{"formula": "hexagonal SrCuOSe", "sg": "P63mc, #186", "xc": "r²SCAN", "CIELAB lightness L*": 50, "CIELAB a*": 23, "CIELAB b* (+ yellow, − blue)": 25, "CIELAB chroma C*": 34}
{"formula": "Ni3Sn-type LaAl3", "sg": "P63/mmc", "xc": "r²SCAN", "CIELAB lightness L*": 83, "CIELAB a*": -1, "CIELAB b* (+ yellow, − blue)": 1, "CIELAB chroma C*": 1}
{"formula": "orthorhombic HfTaMo6", "sg": "Amm2, #38", "xc": "r²SCAN", "CIELAB lightness L*": 82, "CIELAB a*": -1, "CIELAB b* (+ yellow, − blue)": 1, "CIELAB chroma C*": 2}
{"formula": "tetragonal ThRh2Cd", "sg": "P4/mmm, #123", "xc": "r²SCAN", "CIELAB lightness L*": 78, "CIELAB a*": 0.00, "CIELAB b* (+ yellow, − blue)": 5, "CIELAB chroma C*": 5}
{"formula": "orthorhombic NbRh2Au", "sg": "Pmmn, #59", "xc": "r²SCAN", "CIELAB lightness L*": 81, "CIELAB a*": 1, "CIELAB b* (+ yellow, − blue)": -1, "CIELAB chroma C*": 1}
{"formula": "Y2PtZn16", "sg": "R3m", "xc": "r²SCAN", "CIELAB lightness L*": 79, "CIELAB a*": 2, "CIELAB b* (+ yellow, − blue)": -3, "CIELAB chroma C*": 3}
{"formula": "orthorhombic BaRh3BAs", "sg": "Cmcm, #63", "xc": "r²SCAN", "CIELAB lightness L*": 76, "CIELAB a*": 0.00, "CIELAB b* (+ yellow, − blue)": 5, "CIELAB chroma C*": 5}
{"formula": "TaVC2", "sg": "R-3m", "xc": "r²SCAN", "CIELAB lightness L*": 73, "CIELAB a*": 1, "CIELAB b* (+ yellow, − blue)": 5, "CIELAB chroma C*": 5}
{"formula": "tetragonal CoNi", "sg": "I41/amd, #141", "xc": "r²SCAN", "CIELAB lightness L*": 84, "CIELAB a*": 0.00, "CIELAB b* (+ yellow, − blue)": -1, "CIELAB chroma C*": 1}
{"formula": "rhombohedral Li4AmAs2", "sg": "R-3m, #166", "xc": "r²SCAN", "CIELAB lightness L*": 59, "CIELAB a*": -4, "CIELAB b* (+ yellow, − blue)": -8, "CIELAB chroma C*": 9}
{"formula": "LaMnAgSi2", "sg": "I-4m2", "xc": "r²SCAN", "CIELAB lightness L*": 74, "CIELAB a*": 1, "CIELAB b* (+ yellow, − blue)": -2, "CIELAB chroma C*": 2}
{"formula": "tetragonal La2Ni4RhSi3", "sg": "P-4m2, #115", "xc": "r²SCAN", "CIELAB lightness L*": 76, "CIELAB a*": 7, "CIELAB b* (+ yellow, − blue)": 6, "CIELAB chroma C*": 9}